First-principles data

N at the Σ11 (332)[1-10] symmetric tilt grain boundary of fcc Cu (Γ = 1/1.20 atoms/nm²) was studied in RPBE (remark: the same calculation in r2SCAN missed its lab check), where its segregation energy at the most stable site, relative to an interstitial site in bulk Cu (negative = favorable segregation) equals -0.50 eV. Within DFT-r2SCAN, O at the Cu(111)/TiN(111) coincidence interface with N-terminated TiN (most stable interstitial site, one solute atom per 0.66 nm², matched at 4:3 surface cells, rotated by 30°, TiN strained by -2.4% and -2.4%) (remark: not checked against measurements; an idealized interface, with no sites tried inside the TiN) is found to have a ΔE_seg from a bulk Cu interstitial site (negative = attractive) of -0.04 eV.